Calculated properties

DFT-r2SCAN predicts that Ti2WCo6Ni3 (R3m) has a mean atomic volume of 11.2 Å3/atom.
PET-OMat-S (machine-learned potential) gives FeTi2Si2 (P4/mbm) (+1% biaxial strain in the (100) plane) a mean atomic volume of 14.1 Å3/atom.